Simulation summary

We ran HISS on Cu_Si near the SiO2/Si(001) interface (3.6 Å from interface 1 on the Si side) (remark: one site in one model) and found that its transition level above valence band of Si (+1/0) is 0.02 eV, its transition level above valence band of Si (0/-1) is 0.50 eV and its transition level above valence band of Si (-1/-2) is 1.36 eV. We ran r2SCAN meta-GGA on an N vacancy with added F near the interface of Si3N4 on Si(001) (3.7 Å into the amorphous Si3N4 from interface 1) (remark: one site in one model; one charge is only metastable; the same calculation in HSE06 missed its lab check) and found that its transition level above valence band of Si (+2/0) is -0.11 eV and its transition level above valence band of Si (+1/0) is -0.83 eV.